Simulation summary

ordered Hg0.5Zn0.5Se [P3m1], +1.6% biaxial strain in (0001), no Poisson relaxation | DFT (r2SCAN) | mean NN distance: 2.553 Å | minimum first-shell distance around Hg: 2.658 Å | longest Hg–X distance (X = first-shell neighbor): 2.676 Å
WTe2 [Pmn21], +2% [010] uniaxial strain, lateral dimensions fixed | r2SCAN+D3(BJ) | mean NN distance: 2.745 Å | minimum first-shell distance around W: 2.703 Å | longest W–X distance (X = first-shell neighbor): 2.878 Å
ScInAl2O6 [R3], +2% biaxial strain in (11-20), no Poisson relaxation | DFT-PBEsol | mean NN distance: 1.941 Å | minimum first-shell distance around Sc: 2.071 Å | longest Sc–X distance (X = first-shell neighbor): 2.203 Å
ordered Hg0.5Cd0.5S [P63mc], +2.25% shear deformation between [0001] and [11-20] | DFT-PBEsol | mean NN distance: 2.533 Å | minimum first-shell distance around S: 2.527 Å | longest S–X distance (X = first-shell neighbor): 2.550 Å
FeS2 [Pnnm], on the lattice of FeSe2 | DFT (r2SCAN) (remark: doubtful) | mean NN distance: 2.364 Å
TiSnSe4, two-dimensional (2D) nanosheet, biaxially strained in plane by +1.2% | DFT-PBE | mean NN distance: 2.623 Å | thickness excluding van der Waals radii: 3.122 Å | minimum first-shell distance around Sn: 2.729 Å | longest Sn–X distance (X = first-shell neighbor): 2.787 Å
Al3PSb2 [P3m1], on the lattice of Ga3PSb2 | DFT-PBEsol | mean NN distance: 2.500 Å | average nearest-neighbor distance at the 4-coordinate Al site: 2.557 Å
CoBi2FeO6 [C2/m], cell parameters taken from TiBi2FeO6 | DFT-PBEsol | mean NN distance: 1.986 Å | average nearest-neighbor distance at the 6-coordinate Co site: 1.930 Å
Pb2V2O7 [Fd-3m], cell parameters taken from Pb2Nb2O7 | DFT-PBE | mean NN distance: 2.092 Å | average nearest-neighbor distance at the 6-coordinate V site: 1.999 Å
Ni6GaBi [Pmm2], +4.5% biaxial strain in the (010) plane, other dimensions held | DFT-PBE | mean NN distance: 2.568 Å | minimum first-shell distance around Ni: 2.486 Å | longest Ni–X distance (X = first-shell neighbor): 2.976 Å
GeSc2Te4, two-dimensional (2D) nanosheet | DFT-PBEsol | mean NN distance: 2.866 Å | thickness excluding van der Waals radii: 10.28 Å | unit-cell parameter a: 4.109 Å | average nearest-neighbor distance at the 6-coordinate Sc site: 2.927 Å
Cs2LiBiBr6 [Fm-3m], +1% uniaxial strain along [111], other dimensions held | DFT-PBEsol | mean NN distance: 2.961 Å | minimum first-shell distance around Cs: 3.909 Å | longest Cs–X distance (X = first-shell neighbor): 3.938 Å
Hf2GeSiO8 [I-4], +2.4% biaxial strain in (110), no Poisson relaxation | DFT-PBEsol | mean NN distance: 1.801 Å | minimum first-shell distance around Ge: 1.789 Å | longest Ge–X distance (X = first-shell neighbor): 1.795 Å
PdIr3Ge4 [Pm], cell parameters taken from PdNi3Ge4 | DFT-PBE | mean NN distance: 2.439 Å | average nearest-neighbor distance at the 10-coordinate Ir site: 2.638 Å
ordered Ta0.5Nb0.5N [P-62m], +1.5% shear deformation between [1-100] and [0001] | DFT-PBE | mean NN distance: 2.222 Å | minimum first-shell distance around N: 2.221 Å | longest N–X distance (X = first-shell neighbor): 2.253 Å
TiPt2SeTe5 [P3m1], cell parameters taken from HfPt2SeTe5 | PBE+D3(BJ) | mean NN distance: 2.692 Å | average nearest-neighbor distance at the 6-coordinate Ti site: 2.740 Å
CsCrP2Se7 [C2], +1% [100] uniaxial strain, lateral dimensions fixed | DFT-PBE | mean NN distance: 2.399 Å | minimum first-shell distance around P: 2.210 Å | longest P–X distance (X = first-shell neighbor): 2.334 Å
MoS2, two-dimensional (2D) nanosheet, uniaxial strain εyy = +1.6%, y in-plane and ⊥ shortest lattice vector | DFT-PBEsol | mean NN distance: 2.391 Å | thickness excluding van der Waals radii: 3.104 Å | minimum first-shell distance around Mo: 2.391 Å | longest Mo–X distance (X = first-shell neighbor): 2.404 Å | in-plane transverse strain: -0.351 %
ordered Si0.5Ge0.5 [Pmm2], cell parameters taken from SiSn | DFT (r2SCAN) | mean NN distance: 2.575 Å | average nearest-neighbor distance at the 4-coordinate Ge site: 2.615 Å
In6PNAs2Sb2 [Cm], +3.6% shear deformation between [100] and [010] | DFT (r2SCAN) | mean NN distance: 2.499 Å | minimum first-shell distance around N: 2.197 Å | longest N–X distance (X = first-shell neighbor): 2.407 Å
Li2BiSbO6 [R3], +1.6% biaxial strain in (0001), no Poisson relaxation | DFT-PBEsol | mean NN distance: 2.048 Å | minimum first-shell distance around O: 2.002 Å | longest O–X distance (X = first-shell neighbor): 2.406 Å
In2GaAlAs4 [Pmm2], +2.4% shear deformation between [100] and [001] | DFT-PBE | mean NN distance: 2.537 Å | minimum first-shell distance around Ga: 2.509 Å | longest Ga–X distance (X = first-shell neighbor): 2.536 Å
10H-SiC [P3m1], +3.6% [1-100] uniaxial strain, lateral dimensions fixed | DFT (r2SCAN) | mean NN distance: 1.897 Å | minimum first-shell distance around Si: 1.894 Å | longest Si–X distance (X = first-shell neighbor): 1.932 Å
WMo2 [C2/m], +3.6% shear deformation between [010] and [001] | DFT (r2SCAN) | mean NN distance: 2.705 Å | minimum first-shell distance around W: 2.704 Å | longest W–X distance (X = first-shell neighbor): 2.763 Å
CoAl2 [C2/c], cell parameters taken from CoIn2 | DFT-PBEsol | mean NN distance: 2.606 Å | average nearest-neighbor distance at the 4-coordinate Al site: 2.647 Å
SnHf2SiO8 [Cmm2], cell parameters taken from SnGe2SiO8 | DFT-PBEsol | mean NN distance: 1.817 Å | average nearest-neighbor distance at the 6-coordinate Hf site: 1.987 Å
TlInS3 [R3m], cell parameters taken from TlInSe3 | PBE+D3(BJ) | mean NN distance: 2.670 Å | d_avg (S site to first-shell neighbours): 2.778 Å
Pb2ZnSe3 [P-3m1], cell parameters taken from Pb2CdSe3 | DFT-PBE | mean NN distance: 2.980 Å | average nearest-neighbor distance at the 6-coordinate Zn site: 2.844 Å
SnSiSSe3, two-dimensional (2D) nanosheet, biaxially strained in plane by -1.2% | DFT (r2SCAN) | mean NN distance: 2.468 Å | thickness excluding van der Waals radii: 3.110 Å | minimum first-shell distance around Sn: 2.562 Å | longest Sn–X distance (X = first-shell neighbor): 2.657 Å
BiNi [P63/mmc], on the lattice of BiPd | DFT-PBE | mean NN distance: 2.880 Å | average nearest-neighbor distance at the 8-coordinate Ni site: 2.881 Å
NbSbO5 [Cc], -2.4% biaxial strain in (001), no Poisson relaxation | DFT-PBE | mean NN distance: 1.914 Å | minimum first-shell distance around Sb: 1.941 Å | longest Sb–X distance (X = first-shell neighbor): 2.051 Å
GaSb3As4 [R3m], cell parameters taken from GaIn3As4 | DFT-PBE | mean NN distance: 2.744 Å | average nearest-neighbor distance at the 4-coordinate Sb site: 2.800 Å